DFT results

V<sub>2</sub>RuRh<sub>9</sub> (space group P4/mmm); r2SCAN meta-GGA; occupation n_3d per V atom: 3.7; occupied V 3d band center relative to the Fermi level: -2.45 eV; occupation n_4d per Ru atom: 7.1; occupied Ru 4d band center relative to the Fermi level: -3.04 eV; occupation n_4d per Rh atom: 8.2; occupied Rh 4d band center relative to the Fermi level: -3.24 eV
BaHoFe<sub>2</sub>O<sub>5</sub> (space group Pmma); r2SCAN meta-GGA; molecular-field ordering temperature without the contribution of the 4f moments: 603 K; Weiss constant θ without 4f-electron moments: -522 K
NpAmO<sub>5</sub> (space group C2/c); r2SCAN meta-GGA; hole eff. mass (10° from c): 1.2 m_0; b-axis hole mass m<sub>h</sub>,b: 1.4 m_0; effective hole mass along a direction tilted 10° from the normal to the b–c plane: 4.3 m_0
FrPbF5 (space group Imma); r2SCAN meta-GGA; atomic volume: 23 Å^3/atom